First-principles data

| Crystal | System | Theory | Remark | Result |
|---|---|---|---|---|
| the reaction SiI3N(C(CH3)(NCH3))(CH3)* → Me-amd* + SiI3* on Si-terminated CoSi2(111) | Me-amd: N,N'-dimethylacetamidinate | harmonic transition-state theory on r2SCAN+rVV10//rev-vdW-DF2 | the same calculation in rev-vdW-DF2 missed its lab check on barriers; a lower, chelated state may have been missed; only an estimate, as no saddle converged | log10 of the forward rate constant in s⁻¹ (200 °C) 6.3; log10 of the forward rate constant in s⁻¹ (300 °C) 7.4; log10 of the forward rate constant in s⁻¹ (400 °C) 8.2 |
| Al(CH3)2BrCl* → Al(CH3)BrCl* + CH3* reaction on aluminum-terminated γ-TiAl(110) | - | harmonic transition-state theory on rev-vdW-DF2 | this method missed its lab check on barriers; a lower path, on which other bonds change too, may exist | log10 of the forward rate constant in s⁻¹ (200 °C) 1.1; log10 of the forward rate constant in s⁻¹ (300 °C) 3.2; log10 of the forward rate constant in s⁻¹ (400 °C) 4.6; log10 of the backward rate constant in s⁻¹ (300 °C, per site at unit coverages) 0.9 |
| loss of one H atom from adsorbed CH2NH to the Ru(10-11) surface, leaving CH2N* and H* | - | harmonic transition-state theory on RPBE//rev-vdW-DF2 | - | log10 of the forward rate constant in s⁻¹ (200 °C) 2.7; log10 of the forward rate constant in s⁻¹ (300 °C) 4.6; log10 of the forward rate constant in s⁻¹ (400 °C) 6.0; log10 of the backward rate constant in s⁻¹ (300 °C, per site at unit coverages) 0.9; log10 of the reaction probability per collision from the gas (300 °C) -0.7 |
| ligand detachment from adsorbed Ir(cyclo[C(CHCH3)CHCHCHCH])(cod) to form Ir(cod)* and cyclo[C(CHCH3)CHCHCHCH]* on Ir(211) | cod: 1,5-cyclooctadiene | harmonic transition-state theory on RPBE//rev-vdW-DF2 | the barrier may be far too high, as the path may not begin at the reactant's lowest pose | log10 of the forward rate constant in s⁻¹ (200 °C) 4.7; log10 of the forward rate constant in s⁻¹ (300 °C) 6.1; log10 of the forward rate constant in s⁻¹ (400 °C) 7.0; log10 of the backward rate constant in s⁻¹ (300 °C, per site at unit coverages) -7.9 |
| surface step cyclo[CH(SiI2)CHCHCHCH]* → (Cp)* + SiI2* on the Si-terminated C54-TiSi2(111) surface | - | harmonic transition-state theory on RPBE//rev-vdW-DF2 | - | log10 of the forward rate constant in s⁻¹ (200 °C) 7.2; log10 of the forward rate constant in s⁻¹ (300 °C) 8.1; log10 of the forward rate constant in s⁻¹ (400 °C) 8.8 |
| conversion of adsorbed MoO2Br2 and adsorbed hydrogen into adsorbed MoO2Br and adsorbed HBr on Mo(110) | - | harmonic transition-state theory on optB88-vdW//rev-vdW-DF2 | the same calculation in rev-vdW-DF2 missed its lab check on barriers; only an estimate, as no saddle converged | log10 of the forward rate constant in s⁻¹ (200 °C, per site at unit coverages) -10.7; log10 of the forward rate constant in s⁻¹ (300 °C, per site at unit coverages) -6.3; log10 of the forward rate constant in s⁻¹ (400 °C, per site at unit coverages) -3.2 |
| the reaction Rh(cod)(Cp)* + O* → Rh(cyclo[CCHCHCHCH])(cod)* + OH* on Rh(111) | cod: 1,5-cyclooctadiene | harmonic transition-state theory on r2SCAN+rVV10//rev-vdW-DF2 | the same calculation in rev-vdW-DF2 missed its lab check on barriers; the slab's lower magnetic state isn't used | log10 of the forward rate constant in s⁻¹ (200 °C, per site at unit coverages) 1.4; log10 of the forward rate constant in s⁻¹ (300 °C, per site at unit coverages) 3.5; log10 of the forward rate constant in s⁻¹ (400 °C, per site at unit coverages) 4.9; log10 of the backward rate constant in s⁻¹ (300 °C, per site at unit coverages) -12.5 |
| the reaction Al(iPr-amd)(CH3)2* → Al(CH3)2* + iPr-amd* on Al-terminated θ-CuAl2(001) | iPr-amd: N,N'-diisopropylacetamidinate | harmonic transition-state theory on RPBE//rev-vdW-DF2 | the reactant is unbound in this method, so this means little | log10 of the forward rate constant in s⁻¹ (200 °C) 13.0; log10 of the forward rate constant in s⁻¹ (300 °C) 13.1; log10 of the forward rate constant in s⁻¹ (400 °C) 13.1 |